Calculated properties

Compound	Space group	System	Theory	Remark	Result
baddeleyite-type HfO2	-	substitutional Sr on the Hf site paired with Cu in an interstitial position, net charge -1 e	r²SCAN	such values missed their lab check	initial-state O 1s binding-energy shift from the perfect crystal (one atom 1.6 Å from the defect's centre) -0.34 eV; initial-state O 1s binding-energy shift from the perfect crystal (one atom 1.7 Å from the defect's centre) -0.10 eV; initial-state O 1s binding-energy shift from the perfect crystal (one atom 2.4 Å from the defect's centre) -0.74 eV; initial-state O 1s binding-energy shift from the perfect crystal (one atom 2.6 Å from the defect's centre) -0.60 eV; initial-state O 1s binding-energy shift from the perfect crystal (one atom 2.8 Å from the defect's centre) 0.18 eV; initial-state O 1s binding-energy shift from the perfect crystal (one atom 3.1 Å from the defect's centre) -0.62 eV
β-Ga2O3	C2/m	substitutional Al on the Ga site paired with substitutional Ti on the Ga site, Ga site (6 × O, 1.94–2.07 Å), q = +1	r²SCAN	such values missed their lab check	initial-state O 1s binding-energy shift from the perfect crystal (one atom 1.2 Å from the defect's centre) 0.90 eV; initial-state O 1s binding-energy shift from the perfect crystal (one atom 1.4 Å from the defect's centre) 0.39 eV; initial-state O 1s binding-energy shift from the perfect crystal (mean over 2 atoms 2.4 Å from the defect's centre) 0.24 eV; initial-state O 1s binding-energy shift from the perfect crystal (one atom 2.5 Å from the defect's centre, the lower in value of 2 sorts there) 0.47 eV; initial-state O 1s binding-energy shift from the perfect crystal (one atom 2.5 Å from the defect's centre, the higher in value of 2 sorts there) 0.82 eV; initial-state O 1s binding-energy shift from the perfect crystal (one atom 3.2 Å from the defect's centre, the lower in value of 2 sorts there) 0.13 eV
zircon-type ZrSiO4	-	substitutional F on the O site paired with a Zr vacancy, net charge -1 e	r²SCAN	such values missed their lab check	initial-state O 1s binding-energy shift from the perfect crystal (mean over 2 atoms 3.3 Å from the defect's centre, the higher in value of 2 sorts there) -0.17 eV; initial-state O 1s binding-energy shift from the perfect crystal (mean over 3 atoms 3.5 Å from the defect's centre) -0.01 eV
cubic Sc2O3	Ia-3	Zr on Sc's site next to a vacancy of O, charge -1, on the Sc site with 6 O at 2.08 to 2.16 Å	r²SCAN	such values missed their lab check	initial-state O 1s binding-energy shift from the perfect crystal (mean over 2 atoms 3.5 Å from the defect's centre, the lower in value of 2 sorts there) -0.21 eV; initial-state O 1s binding-energy shift from the perfect crystal (one atom 3.5 Å from the defect's centre, the higher in value of 2 sorts there) -0.13 eV; initial-state O 1s binding-energy shift from the perfect crystal (mean over 2 atoms 3.6 Å from the defect's centre) -0.21 eV; initial-state O 1s binding-energy shift from the perfect crystal (one atom 3.7 Å from the defect's centre) -0.33 eV; initial-state O 1s binding-energy shift from the perfect crystal (one atom 4.8 Å from the defect's centre) -0.34 eV; initial-state O 1s binding-energy shift from the perfect crystal (one atom 5.6 Å from the defect's centre) -0.34 eV